HSE06 predicts that a complex of the N vacancy and a Ca-on-Al substitution in AlN (charge -1, spin 1/2, about C1 symmetry, nucleus: Al with 4 N at 1.89 to 1.91 Å, 3.02 Å from the atom with the most spin) (remark: the isotropic part lacks core polarization) has a ²⁷Al isotropic hyperfine coupling constant of 13.7 MHz and a ²⁷Al anisotropic hyperfine constant b (A∥ = a + 2b) of 1.21 MHz.